First-principles data

adsorbed CO2 on Ru(10-15) with preadsorbed O at 8.9 atoms/nm², 1.35 nm² cell by optB88-vdW//rev-vdW-DF2 (remark: the same calculation in rev-vdW-DF2 missed its lab check on clean surfaces; the search may have missed a lower arrangement of the layer; it binds differently on the clean surface) → ΔE_ads relative to the clean surface (positive = weaker adsorption) 0.71 eV
adsorbed SiH4 on Mo(110) with preadsorbed Cl at 5.3 atoms/nm², 1.12 nm² cell by rev-vdW-DF2 (remark: this method missed its lab check on clean surfaces; the layer rearranges into a higher form than its reference, and a lower one may exist; it may split as it lands; an adsorbed state may be short-lived) → ΔE_ads relative to the clean surface (positive = weaker adsorption) 0.79 eV